Relaxed structures from a DFT study of a free-standing (110) film of 8 cation layers cut from cubic (fluorite, Fm-3m) CeO2; with 1 × (3 O replaced by 2 N) on each face per 42 Å² cell

They can include metastable forms, forms that only their symmetry keeps from distorting, and reference structures, such as a clean host or a free molecule. Many lattices were held, and may come from another functional. Learned potentials proposed many of the starting structures, and made any amorphous part.

A film (16 Ce, 4 N and 26 O atoms), relaxed in r2SCAN+rVV10:
46
Lattice="5.4268 0 0 0 7.6747 0 0 0 27.7" pbc="T T F"
O 1.501 1.891 7.021
O 1.079 5.823 7.024
O 4.32 1.88 7.108
Ce 0.204 0.157 7.259
Ce 0.196 3.717 7.281
N 4.13 4.013 8.845
O 4.15 7.495 8.844
Ce 2.836 1.98 8.953
N 1.417 3.785 9.046
O 1.416 0.076 9.064
Ce 2.662 5.719 9.156
O 4.106 1.89 10.858
Ce 0.014 3.839 10.93
Ce 0.019 0.016 11.003
O 1.376 1.903 11.026
O 1.333 5.782 10.971
O 4.034 5.795 11.005
O 4.082 0.037 12.896
Ce 2.709 1.926 12.866
O 4.077 3.816 12.856
O 1.372 3.866 12.905
Ce 2.725 5.764 12.921
O 1.358 7.659 12.895
Ce 5.423 0.007 14.834
O 1.369 1.896 14.804
O 4.071 1.948 14.805
Ce 0.011 3.844 14.779
O 4.086 5.742 14.794
O 1.364 5.792 14.843
O 4.089 0.031 16.673
Ce 2.733 1.917 16.697
O 1.321 3.812 16.694
O 4.047 3.826 16.728
O 1.393 0.043 16.842
Ce 2.728 5.769 16.77
Ce 5.376 3.889 18.544
O 4.13 1.857 18.636
N 4.129 5.822 18.654
Ce 0.121 7.627 18.747
O 1.437 2.113 18.856
N 1.416 5.594 18.855
Ce 2.917 1.776 20.441
Ce 2.908 5.89 20.42
O 1.605 0.053 20.592
O 4.214 0.041 20.679
O 3.788 3.785 20.678

A film (16 Ce, 4 N and 26 O atoms), relaxed in r2SCAN+rVV10:
46
Lattice="5.4268 0 0 0 7.6747 0 0 0 27.7" pbc="T T F"
O 3.957 5.772 7.012
O 4.358 1.935 7.056
O 1.138 5.773 7.169
Ce 5.248 3.996 7.286
Ce 5.249 7.549 7.288
O 1.344 0.218 8.845
O 1.345 3.647 8.836
Ce 2.67 5.773 8.981
N 4.07 3.922 9.068
N 4.07 7.622 9.065
Ce 2.857 1.934 9.156
O 1.354 5.765 10.846
Ce 0.006 0.002 10.98
O 1.438 1.941 10.999
O 4.137 1.929 10.99
Ce 0.004 3.866 10.974
O 4.082 5.778 11.059
O 4.072 0.037 12.924
Ce 2.722 1.929 12.912
O 4.076 3.832 12.896
O 1.361 3.888 12.898
Ce 2.74 5.778 12.897
O 1.357 7.654 12.875
Ce 5.425 0.006 14.837
O 1.375 1.903 14.811
O 4.079 1.956 14.826
Ce 0.014 3.864 14.797
O 1.372 5.804 14.85
O 4.092 5.752 14.807
O 4.094 0.037 16.685
Ce 2.738 1.924 16.715
O 1.324 3.821 16.706
O 4.05 3.837 16.742
Ce 2.733 5.78 16.776
O 1.397 0.053 16.854
O 4.134 1.866 18.648
Ce 5.379 3.9 18.557
N 4.133 5.832 18.664
Ce 0.125 7.635 18.757
O 1.443 2.123 18.869
N 1.419 5.603 18.866
Ce 2.911 5.899 20.429
Ce 2.922 1.784 20.453
O 1.61 0.063 20.603
O 4.218 0.05 20.688
O 3.792 3.794 20.688

A film (16 Ce, 4 N and 26 O atoms), relaxed in r2SCAN+rVV10:
46
Lattice="5.4268 0 0 0 7.6747 0 0 0 27.7" pbc="T T F"
O 1.485 1.945 7.016
O 1.074 5.737 7.026
O 4.304 1.878 7.108
Ce 0.231 0.129 7.269
Ce 0.142 3.689 7.26
N 4.101 4.014 8.825
O 4.153 7.493 8.848
Ce 2.822 1.924 8.945
N 1.431 0.061 9.038
O 1.377 3.768 9.055
Ce 2.646 5.757 9.139
O 4.093 1.914 10.845
Ce 0.029 0.016 10.952
O 1.363 1.934 11.011
Ce 5.402 3.837 10.95
O 1.317 5.747 10.954
O 4.017 5.763 10.992
O 4.081 0.036 12.858
Ce 2.691 1.917 12.86
O 4.052 3.811 12.876
O 1.336 3.862 12.871
Ce 2.707 5.764 12.899
O 1.365 7.658 12.887
Ce 0.003 0.01 14.805
O 1.337 1.942 14.772
O 4.049 1.891 14.821
Ce 5.415 3.836 14.776
O 1.341 5.741 14.8
O 4.053 5.791 14.798
O 1.347 0.01 16.64
Ce 2.698 1.911 16.716
O 1.402 3.836 16.703
O 4.13 3.848 16.696
Ce 2.696 5.771 16.721
O 4.046 7.673 16.847
Ce 0.121 3.841 18.538
N 1.334 1.855 18.63
N 1.334 5.829 18.627
Ce 5.362 0.005 18.714
O 4.036 2.125 18.85
O 4.036 5.555 18.858
Ce 2.514 1.781 20.407
Ce 2.513 5.903 20.409
O 3.831 0.005 20.526
O 1.624 3.843 20.64
O 1.223 0.005 20.684

A film (16 Ce, 4 N and 26 O atoms), relaxed in r2SCAN+rVV10:
46
Lattice="5.4268 0 0 0 7.6747 0 0 0 27.7" pbc="T T F"
O 1.089 1.918 7.045
O 1.49 5.754 7.002
O 4.309 5.757 7.16
Ce 0.199 3.979 7.277
Ce 0.199 7.532 7.277
O 4.105 0.202 8.836
O 4.102 3.63 8.825
Ce 2.778 5.753 8.971
Ce 2.592 1.918 9.147
N 1.378 3.905 9.059
N 1.379 7.605 9.054
O 4.095 5.747 10.835
O 1.313 1.911 10.982
O 4.012 1.926 10.988
Ce 0.018 3.846 10.97
O 1.367 5.761 11.049
Ce 0.015 7.662 10.963
O 1.376 0.021 12.918
Ce 2.729 1.923 12.91
O 1.37 3.813 12.892
O 4.086 3.869 12.887
Ce 2.712 5.75 12.879
O 4.09 7.64 12.855
O 4.089 1.895 14.783
O 1.377 1.951 14.845
Ce 5.425 3.841 14.821
O 1.372 5.722 14.814
O 4.083 5.778 14.809
Ce 0.015 7.668 14.791
O 4.026 0.005 16.719
Ce 2.728 1.929 16.737
O 4.08 3.83 16.652
Ce 2.731 5.745 16.73
O 1.298 7.665 16.712
O 1.381 3.844 16.865
N 4.092 1.986 18.646
N 4.091 5.687 18.641
Ce 5.305 7.673 18.554
Ce 0.064 3.837 18.729
O 1.391 1.715 18.864
O 1.388 5.96 18.876
Ce 2.912 2.059 20.424
Ce 2.912 5.612 20.423
O 1.596 3.834 20.541
O 4.204 3.836 20.698
O 3.802 7.673 20.656
